Q: What does HSE06 on r2SCAN+rVV10 geometries give for Hf₀.₅Zr₀.₅O₂:Cr (Pca2₁, 18.8% cation-site substitution, 4.69% of O sites vacant for charge balance) (unstressed, one Hf₁₃Zr₁₃Cr₆O₆₁ SQS, +P to −P along the lowest unconstrained path located, 32 f.u. switched) (remark: the saddle is unconfirmed)?
A: The theoretical energy band gap (at the transition state) is 3.28 eV.

Q: What does r2SCAN with HSE06 band edges give for a Fe-on-Pb substitution in orthorhombic PbZrO₃ (4-fold oxygen-coordinated 4g site, mean bond distance 2.50 Å) (remark: a further charge may be stable; the carriers may be the host's own; a charge may not be stable; this method missed its lab check)?
A: The highest stable charge state is 3 e.

Task: estimate the r²SCAN result for a pair made of a Cl-on-O substitution and a Sr-on-Zr substitution in baddeleyite (ZrO₂) (charge state -1, at the O site coordinated by 3 Zr at 2.05–2.16 Å) (remark: such values missed their lab check).
Answer: mean initial-state O 1s core-level shift (ΔBE) from the perfect lattice for 2 atoms in the shell 3.5 Å from the defect center, highest in value of the shell's 3 environments -0.22 eV, initial-state ΔEB(O 1s), defective minus perfect crystal, for a single atom 3.9 Å from the defect centre (lower signed value of 2 site types there) -0.29 eV, O 1s BE shift vs. defect-free bulk in the initial-state approximation (single atom 3.9 Å from the defect centre, higher-valued of 2 environments at this distance) -0.09 eV and O 1s initial-state CLS (binding-energy scale, perfect-crystal reference) of one atom at a distance of 5.3 Å from the defect centre -0.34 eV

Task: estimate the r2SCAN ΔSCF on HSE06 geometries result for an O atom (bonded to 2 Si at 1.64 to 1.66 Å with an angle of 161°; 2.6 Å from the defect's centre; 2.9 Å into the amorphous SiO2 from the interface) at an O vacancy (charge 0; 2.2 Å into the amorphous SiO2 from the interface) in a stack of SiO₂/Si₀.₇₅Ge₀.₂₅(001) system with the in-plane lattice parameter fixed to that of Si (remark: atoms' shifts narrowly missed their lab check; one small model of the interface; the alloy is an ordered stand-in).
Answer: ΔBE(O 1s) vs. the interior mean of defect-free amorphous SiO₂ -0.23 eV

Task: estimate the RPBE result for diffusion of the pair of substitutional S and a vacancy on Cu sites along the (211) twin boundary in θ-CuAl2 (remark: not checked against measurements; the defect's lowest form includes an antisite, and might come apart).
Answer: energy change on moving the defect from bulk CuAl₂ to the boundary (negative if energetically favourable) -0.73 eV

Q: What does HSE06 on r2SCAN geometries give for an In atom (bonded to 6 O; to 5 O without the defect; 3.76 Å from the defect) at interstitial H (charge -1; as H on metal; nearest metals Zn at 1.8 Å, In at 1.9 Å, In at 2.9 Å, In at 3.3 Å and In at 3.4 Å) in amorphous phase of In-Ga-Zn-O with 10:1:1 cation stoichiometry (remark: such values missed their lab check, which had only other elements; a learned potential made the glass; the structure isn't a minimum in HSE06; usually not the lowest form at this charge)?
A: The C_Q (e²qQ/h) of ¹¹⁵In is 182 MHz.

Q: What does r²SCAN give for a pair made of a Nb-on-Hf substitution and a H interstitial in m-HfO₂ (charge -1, C1 symmetry, local vibrational mode: the 2nd highest of 3)?
A: The ν_harm is 1245 1/cm and the harmonic frequency with the defect's H replaced by D is 907 1/cm.

Task: estimate the r²SCAN result for an O atom (bonded to 3 Ga; 2.86 Å from the defect) at an O vacancy (charge +2; the missing O was bonded to 3 Ga; nearest metals Ga at 1.8 Å, Ga at 1.9 Å, Ga at 3.3 Å, Ga at 3.5 Å and Ga at 3.6 Å) in amorphous indium-gallium oxide (1:5 In:Ga) (remark: not checked against measurements; a learned potential made the glass; includes a lasting rearrangement of the glass; without the cell's charged background, about 0.2 eV higher per unit of positive charge; with the core hole its sign may differ).
Answer: ΔEB(O 1s, initial state) with respect to the pristine-film O average 0.36 eV and initial-state O 1s core-level shift (CLS) from the same atom's binding energy in the pristine structure 0.20 eV

Task: estimate the rev-vdW-DF2 result for an ordered monolayer of the thiol C11H25NS (R-SH → RS* + ½ H2, R = 11-aminoundecyl) on bare Ta(110) (5.21 molecules per nm², 2 per cell) (remark: this kind of calculation missed its lab check; such tilts were far too large).
Answer: tail tilt ⟨θ⟩ from the surface normal 28 degrees

Task: estimate the r²SCAN result for an O atom (bonded to 1 In and 2 Ga; 3.70 Å from the defect) at interstitial H (charge +1; as a hydroxyl; nearest metals In at 2.7 Å, In at 2.8 Å, In at 3.0 Å, Ga at 3.2 Å and Ga at 3.3 Å) in amorphous InGaZnO4 of low density (5.53 g/cm³) (remark: such values missed their lab check; a learned potential made the glass; includes a lasting rearrangement of the glass).
Answer: ¹⁷O NMR quadrupolar coupling parameter C_Q 5.35 MHz and EFG tensor asymmetry 0.76

Q: What does r2SCAN + T-matrix and Boltzmann transport give for a Re-on-C substitution in 4H-SiC (polytype 4H, site C(k), defect charge +3, Re off-site after relaxation, defect density 1e20 cm^-3, scattering by free carriers excluded) (remark: this method missed its lab check on dopants that give free carriers; the defect's scattering is probably a little low)?
A: The average phonon-defect scattering rate at 2 THz is 5.9 ns⁻¹, the average phonon-defect scattering rate at 3 THz is 390 ns⁻¹, the average phonon-defect scattering rate at 4 THz is 370 ns⁻¹, the average phonon-defect scattering rate at 6 THz is 140 ns⁻¹, the average phonon-defect scattering rate at 8 THz is 170 ns⁻¹ and the average phonon-defect scattering rate at 12 THz is 220 ns⁻¹.

Q: What does a mean-field microkinetic model on RPBE//rev-vdW-DF2 (worse than guessing on published processes) give for thermal ALD of Cu onto Cu(111) with alternating Cu(P(CH₃)₃)(acac) and Al(CH₃)₃ pulses, precursor first (doses: 10 Pa for 2 s then 100 Pa for 10 s, with 5 s purges, acac: acetylacetonate) (remark: this model missed its lab check; the model has no sink for the precursor's carbon, so any that stays limits growth; no growth of Cu, with solid C favoured; that may be false, as this functional puts deposition too far uphill)?
A: The net Cu growth per cycle at 300 °C is 0.00 atoms/nm².

Q: What does r2SCAN+rVV10 give for (Ga, Lu) co-doped layered hexagonal AlN with 12.5% Ga and 12.5% Lu on the cation sites, layers held flat (0 GPa, Al₃₆Ga₆Lu₆N₄₈ quasirandom supercell, single configuration)?
A: The ECN(N) is 4.4 and the average bond length of N is 1.980 Å.

Task: estimate the r²SCAN result for interstitial In in a-SiOₓ with stoichiometry parameter x = 1.75 (defect charge +1, ensemble average over cells) (remark: the glass is a bond-switching model).
Answer: net spin moment at the migration saddle point 0.0 μB, dNN(In) at the migration transition state 2.52 Å and deformation energy of the glass at the diffusion transition state 0.56 eV

Q: What does G0W0@ωB97X-D3(BJ)//ωB97X-D3(BJ) give for gaseous MoO2Cl(OEt) (name: chloro(ethoxo)dioxomolybdenum) (remark: not checked against measurements)?
A: The binding energy of occupied level 13 counted down from the HOMO, degenerate levels counted once is 24.8 eV, the binding energy of occupied level 14 counted down from the HOMO, degenerate levels counted once is 24.9 eV, the binding energy of occupied level 15 counted down from the HOMO, degenerate levels counted once is 28.4 eV and the binding energy of occupied level 16 counted down from the HOMO, degenerate levels counted once is 31.4 eV.

Task: estimate the LC-ωPBE-D3(BJ)/SMD//B3LYP-D4 result for the aqueous cleavage of the Ge-Ge bond of Ge(GeH3)2(OH)-GeH3 (a cluster model of germanium) by NH2O⁻ (3 further explicit waters, etchant at 1 mol/L, associative path) (remark: this method missed its lab check; no saddle was found, so a constrained structure stands in for it).
Answer: Gibbs free energy ΔG at 25 °C of the second transition state, in which the Ge–Ge bond breaks, referenced to infinitely separated reactants 77.9 kJ/mol

Task: estimate the HSE06 result for Al on Sn's site next to Al on Sn's site in rutile SnO2 in P42/mnm (charge -1, spin 1/2, about Cs symmetry, nucleus: O with 1 Al at 1.97 Å and 2 Sn at 2.07 to 2.08 Å, 2.79 Å from the atom with the most spin, mean of 2 alike).
Answer: PAW-sphere p spin population of the atom 0.019 electrons

Task: estimate the HSE06 result for a Zr-on-Zn substitution in Zn₄SeS₃ in P-43m (ordered alloy) (remark: less sure for a partly filled d or f shell; the host's gap may be too narrow).
Answer: (+1/+2) double donor level above the valence band 1.57 eV, (+1/+2) double donor level below the conduction band 1.46 eV, (0/+1) donor level above the valence band 2.58 eV and (0/+1) donor level below the conduction band 0.45 eV

Q: What does binary-encounter-Bethe (BEB) theory on G0W0 levels//ωB97X-D3(BJ) give for gaseous NbF4(NHtBu) (name: (tert-butylamido)tetrafluoroniobium) (remark: not checked against measurements)?
A: The total electron-impact ionization cross section at 100 eV is 21.6 Å², the total electron-impact ionization cross section at 200 eV is 18.4 Å², the total electron-impact ionization cross section at 500 eV is 11.5 Å² and the total electron-impact ionization cross section at 1000 eV is 7.11 Å².

Task: estimate the GGA-PBEsol result for the band of the O-H stretch of OH bonded to Si (one mode per cell) at the reacting site before the step Hf-O-H* + HfCl4 → Hf-O-HfCl3* + HCl (earlier: HfCl4 binds at O-H and loses Cl as HCl, then H2O replaces the grafted group's Cl with OH, releasing HCl (three times)) on α-cristobalite SiO2(101) with 4.9 single silanols per nm² (1.6 nm² cell).
Answer: d_avg of the bonds involved in the stretching mode 0.975 Å

Task: estimate the ωB97M-V/SMD//B3LYP-D4 result for the intermediate in the aqueous cleavage of the Si-C bond of Si(OH)3-CH3 (a cluster model of a low-k organosilicate) by OH⁻ (6 further explicit waters, etchant at 1 mol/L, associative path; at this point: adduct).
Answer: Si(central)–C(leaving) Wiberg index 0.75, intrinsic atomic orbital (IAO) charge on the Si center 1.77 e and IAO-derived partial atomic charge on the C being displaced -0.93 e

Task: estimate the optB88-vdW//rev-vdW-DF2 result for the surface reaction HCOOH_ads → HCO_ads + OH_ads on Ir(211) with a F precoverage of 12.8 × 10¹⁴ atoms/cm² (A = 1.09 nm²) (remark: the same calculation in rev-vdW-DF2 missed its lab check on clean surfaces' barriers; the layer rearranges into a higher form than its reference, and a lower one may exist; the barrier may be too high, as the path starts above the reactants' lowest state).
Answer: activation barrier for the back reaction starting from separately adsorbed products 0.83 eV

Q: What does rev-vdW-DF2 on r2SCAN+rVV10 geometries give for the reaction Al-O + HCl → Al-Cl + H-O of one molecule with one Al-O bond in amorphous Al2SiO5 (mean over 2 typical bonds) (remark: barely checked against measurements; a learned potential made the glass; probably about 0.2 eV too low, to judge by coupled cluster on molecules; the search is unsure in glasses with a metal; many such bonds gave no path; the molecule may have easier ways to react; at some sites the attacked bond doesn't fully break; at some sites a higher saddle may lie on the way)?
A: The relative TS energy ΔETS (w.r.t. the gas-phase reactant and guest-free glass) is 2.96 eV.

Q: What does HSE06 give for Ga vacancy point defect near the junction of GaN(0001) and Al₀.₂₅Ga₀.₇₅N lattice-coherent with it in the plane (in Al₀.₂₅Ga₀.₇₅N, 1.6 Å from interface 1 (GaN (0001), Ga face, against Al₀.₂₅Ga₀.₇₅N), 4 N first neighbours) (remark: one site in one model)?
A: The total spin magnetic moment (q = 0) is 3 μB, the d_min(N–N) across the vacancy, q = 0 is 3.44 Å and the largest atomic Hirshfeld spin population, on N, charge state 0 is 0.62 μB.